Computed values

Sr2Rh5Zn12 in R-3m
functional: r²SCAN
plasma frequency: 2.55 eV
Fermi-surface rms average of vF: 2.45 ×10⁵ m/s
λ × ρ0: 20.5 ×10⁻¹⁶ Ω m²
smallest intraband plasma frequency: 2.46 eV
highest plasma frequency ωp in any direction: 2.74 eV
best-axis ρλ: 17.5 ×10⁻¹⁶ Ω m²

orthorhombic CrVB in Pnma
functional: r²SCAN
D(EF): 0.42 per eV per atom

tetragonal IrNiLiF₆ in P4₂nm
functional: r2SCAN+U
Ni 3d PDOS per atom integrated over occupied states: 8.1
DOS-weighted average of E − E_VBM over occupied Ni 3d states: -3.68 eV
Ir 5d PDOS per atom integrated over occupied states: 6.9
DOS-weighted average of E − E_VBM over occupied Ir 5d states: -1.81 eV
F 2p PDOS per atom integrated over occupied states: 5.6
DOS-weighted average of E − E_VBM over occupied F 2p states: -5.41 eV

monoclinic HgI₃ in C2
functional: r2SCAN+rVV10
modulus of hydrostatic compression: 10.3 GPa